Simulation summary

| Compound | Space group | Method | Thermopower of the undoped material at 600 K assuming DOS-proportional scattering [μV/K] | Thermopower of the undoped material at 900 K assuming DOS-proportional scattering [μV/K] |
|---|---|---|---|---|
| N3 Sc1 Y2 | P-3m1, no. 164 | HSE06 + spin-orbit coupling | -482 | -382 |
| As1 Bi1 Ca4 O1 | I4mm, no. 107 | r2SCAN + spin-orbit coupling | -227 | -169 |